Calculated properties

rhombohedral As2 Be3 H3 Sb1 Sr3 in R3, no. 146 was studied in PBEsol, where its mean electronic relative permittivity equals 9.356 and its long-wavelength refractive index (mean over directions) equals 3.059.
Within PBEsol, monoclinic Br1 I1 K1 in C2/m, no. 12 is found to have a mean electronic relative permittivity of 3.104 and a long-wavelength refractive index (mean over directions) of 1.762.
Within PBEsol, CaPb4S5 in Immm (remark: doubtful) is found to have a mean electronic relative permittivity of 13.44 and a long-wavelength refractive index (mean over directions) of 3.666.
Within PBEsol, rhombohedral ordered GaP₀.₈As₀.₂ in R3m, no. 160 (remark: doubtful) is found to have a mean electronic relative permittivity of 11.15, a mean lattice thermal conductivity at 300 K of 41.50 W/(m K), a lattice thermal conductivity across the c axis at 300 K of 46.58 W/(m K), a lattice thermal conductivity along the c axis at 300 K of 31.34 W/(m K), a mean lattice thermal conductivity at 300 K with a single isotope of each element of 43.42 W/(m K) and a long-wavelength refractive index (mean over directions) of 3.339.